Formula, Space group, System, Functional, Remark, Calculated energy band gap [eV], experiment
AgCl, P42/mnm, -, HSE12, -, 3.06, AgCl (phase not stated): band gap 3.2 eV (50 K)
Al2Zr2TeSe, P4mm, -, r²SCAN, -, 0.00, -
trigonal W2RuNi2Si4, No. 156, "(11-20) slab, 3.9 Å thick film", HISS, -, 0.00, -
monoclinic Hf2PtS2TeSe3, No. 8, -, rev-vdW-DF2, -, 0.23, -
TaOsSb, -, "(110)-oriented film, with a thickness of about 13 Å, orientation given in the ordered crystal's own axes", HISS+SOC, -, 0.31, -
tetragonal Sc2PdAg, No. 123, "(110) slab, 7.0 Å thick film", HSE06, -, 0.00, -
Ca3Ir2Ge4, C2/m, "(010) surface, 4.3 Å film", PBEsol, -, 0.00, -
hexagonal YPd2Sn, No. 194, "(10-10) slab, 11.8 Å thick film", PBEsol, -, 0.00, "bulk YPd2Sn (D0_3 (BiF3 type), Fm-3m): band gap 0 eV (a metal, no gap)"
As2OSeS, C2/m, -, HSE06+D3, -, 1.80, -
RuIn2, P4/mmm, -, r2SCAN+SOC, -, 0.00, -
hexagonal La6IrSn2, No. 189, "(10-10) slab, 22.0 Å thick film", HSE06, -, 0.00, -
trigonal SrCd2As2, No. 164, -, HSE06, -, 0.90, -
K2CdGeSe4, -, "(100)-oriented film, ~8 Å thick, indexed on the ordered crystal's axes, outermost Se replaced by Te", PBEsol+D3(BJ), -, 1.50, -
tetragonal ZnAl3, No. 123, "(110) slab, 8.0 Å thick film", HSE06, -, 0.00, -
tetragonal RhSn4, No. 142, "(001) slab, 11.6 Å thick film", HISS, -, 0.00, -
Sr2CuS3, Immm, -, MS-PBEl, -, 0.00, -
tetragonal CdZn4Se4Te, No. 119, -, HSE06, -, 1.87, -
monoclinic MgPbSe2, No. 12, -, HSE06, -, 1.49, -
trigonal BaFeTeO6, No. 149, -, PBEsol, doubtful: the gap is so narrow that the bands may be crossed or inverted, 0.11, -
tetragonal LaInOSe2, No. 129, "(100) slab, 8.2 Å thick film", r²SCAN, -, 1.74, -
alpha-strontium uranate, -, "(11-20) slab, 5.8 Å thick film", HISS, -, 4.08, -
Sr3Ca4, -, "(101)-oriented film, slab thickness ca. 9 Å, Miller indices {710} referred to the underlying cubic lattice", HSE06, -, 0.00, -
tetragonal Sc3Pd2, No. 127, "(100) slab, 10.9 Å thick film", LDA, -, 0.00, -
monoclinic Au2GeO3, No. 9, -, GW (G0W0 from PBEsol), -, 1.53, -